amorphous InGaZnO4 (cooled at 270 K/ps), O atom (bonded to 1 In, 2 Ga and 1 Zn; 2.98 Å from the defect) at an O vacancy holding one H (charge -1; as H on metal; the missing O was bonded to 2 In and 1 Ga; nearest metals In at 1.8 Å, Ga at 2.1 Å, In at 2.4 Å, In at 3.5 Å and Ga at 3.5 Å) by HSE06 on r²SCAN geometries (remark: such values missed their lab check; a learned potential made the glass; it may ionize in a larger cell; metals trap two of the electrons, and in HSE06 such forms are almost never as stable as charge +1) => ¹⁷O quadrupole coupling C_Q (eQV_zz/h) 2.99 MHz